DFT results

- Al4In2YTb in P4/mmm: MACE-MPA-0 (machine-learned potential) mean atomic volume 21.3 Å³ per atom
- ZnMg5 in Amm2, ε_biax = +3% in the (100) plane: PBEsol mean atomic volume 21.6 Å³ per atom
- V2Ti3N4 in C2/m: SOGGA mean atomic volume 9.8 Å³ per atom
- WTi2IrO8 in Cmm2: r2SCAN mean atomic volume 10.8 Å³ per atom